| Formula | Symmetry | System | Functional | Remark | Result | expt. |
|---|---|---|---|---|---|---|
| tetragonal TeCl4F2 | I4/m | - | r²SCAN+D4 | - | magnetic moment 0.00 μB per atom | - |
| orthorhombic Mg2RhB6 | Cmmm | - | DFT (r2SCAN) | - | magnetic moment 0.00 μB per atom | - |
| orthorhombic Sr2AuN | Cmcm | - | rev-vdW-DF2 | - | magnetic moment 0.00 μB per atom | - |
| monoclinic Na4P2S6 | C2/m | - | r²SCAN+rVV10 | - | volume per atom 22.1 Å³ per atom | - |
| cubic ZrRu3B | Pm-3m | - | DFT (r2SCAN) | - | volume per atom 13.8 Å³ per atom | - |
| orthorhombic LiSr2CuN2 | Pmmm | temperature: 300 | Boltzmann equation in PET-MAD, on a structure that the potential relaxed and DFT didn't | - | directionally averaged lattice contribution to the thermal conductivity at 300 K (MLFF + BTE) 12.88 W/mK; lattice thermal conductivity along the most conductive direction at 300 K from the Boltzmann transport equation with a machine-learned potential 23.22 W/mK; κL along the lowest-κ direction at 300 K (MLIP, BTE) 5.74 W/mK; κL,max/κL,min at 300 K (MLIP, BTE) 4.04; κL,avg (300 K, isotopically pure, BTE, MLIP) 13.13 W/mK; phonon ⟨Γ/ω⟩ at 300 K (MLIP, BTE) 1.7 % | - |
| orthorhombic Sr(ClO2)2 | Amm2 | - | r²SCAN, of the electrons alone, at long wavelengths | - | real part of the refractive index 1.678; optical anisotropy Δn 0.283 | - |
| cubic Ca3Zn3W2O12 | Ia-3d | temperature: 300 | DFT (r2SCAN) | - | LTC in the direction of easiest heat flow at 300 K from the phonon Boltzmann equation at the r2SCAN level 2.34 W/mK; isotopically pure average lattice thermal conductivity at 300 K (r2SCAN, BTE) 2.36 W/mK; Γ_4ph/Γ_total of heat-carrying phonons at 300 K (r2SCAN, BTE) 6 %; phonon mean free path at 50% cumulative lattice thermal conductivity at 300 K (BTE, r2SCAN) 42.3 nm; phononic thermal conductivity κph parallel to the crystallographic a axis at 300 K from the BTE at the r2SCAN level 2.34 W/mK; lattice thermal conductivity along the b axis at 300 K (BTE, r2SCAN) 2.34 W/mK | - |
| hexagonal TaNbB4 | P6/mmm | - | linear response in PBEsol | - | electron-phonon coupling constant 0.75 | - |
| monoclinic BiBr2Cl | C2/m | - | r²SCAN+rVV10 | - | volume per atom 34.1 Å³ per atom | - |
| triclinic B2P2O7F2 | P1 | - | DFT (r2SCAN) | - | volume per atom 11.6 Å³ per atom | - |
| orthorhombic ErCoSi2 | Cmcm | - | r²SCAN+rVV10 | - | formation energy -0.78 eV per atom | - |
| tetragonal NaAgSb | P4/nmm | - | DFT (r2SCAN) | - | formation energy -0.27 eV per atom | - |
| rhombohedral CaHgO2 | R-3m | - | r²SCAN+rVV10 with independent particles and HSE06's gap, where absorption reaches 1 per μm | by direct transitions alone, 0.66 eV above the indirect gap | photon energy at which the absorption coefficient reaches 1 μm⁻¹ 4.47 eV | - |
| cubic RhBe | Pm-3m | - | DFT (r2SCAN) | - | r2SCAN square-wire resistivity ρ (w = 8 nm, T = 300 K) 12.2 uOhm cm | - |
| NaCl-type YbS | - | - | r²SCAN+rVV10 | - | mass per unit volume 8.08 g/cm^3; decomposition energy (negative if stable) -509 meV per atom; atomisation energy per atom 5.17 eV per atom; D(EF) 0.53 per eV per atom | density = 7.38 g/cm³, cohesive energy = 199.4 kcal/mol (mass spectrometry) |